DFT results

ordered YSc₀.₇₅In₀.₂₅N₂ [#10], neutral Vac_N (site 2 of 4), 32-atom supercell, referenced to the pure elements; vdW-DF-cx (remark: doubtful: it includes the strain energy of another functional's geometry); defect formation energy: 4.33 eV
VW [Pm-3m], neutral B interstitial, 32-atom cell, W-rich; HSE (remark: doubtful: it includes the strain energy of another functional's geometry); defect formation energy: 0.55 eV
ordered In₀.₂₅Al₀.₇₅P₀.₆₂₅As₀.₃₇₅ [#156], neutral Vac_P (site 3 of 5), 48-atom supercell, referenced to the pure elements; HSE (remark: doubtful: it includes the strain energy of another functional's geometry); defect formation energy: 2.99 eV
Cs₂SeF₂Cl₄ [#139], neutral Clᵢ, 36-atom supercell, referenced to the pure elements; TM (remark: doubtful: it includes the strain energy of another functional's geometry); defect formation energy: 0.86 eV
Pt7Ag5 [P2/m], neutral Pt-on-Ag antisite (next to 8 Ag and 4 Pt), 24-atom cell, Pt-rich; HSE (remark: doubtful: it includes the strain energy of another functional's geometry); defect formation energy: 0.17 eV
Ba₂Ga₃Sn₅ [#115], neutral Vac_Sn (site 3 of 4), 30-atom supercell, referenced to the pure elements; GGA-PBEsol; defect formation energy: 0.15 eV
KInW2O8 [P-3m1], neutral He interstitial, 36-atom cell, from the pure elements; HSE; defect formation energy: 0.09 eV
Ra₂ZrSnO₆ [#225], neutral Ra_Zr, 40-atom supercell, referenced to the pure elements; GGA-PBEsol (remark: doubtful); defect formation energy: 10.85 eV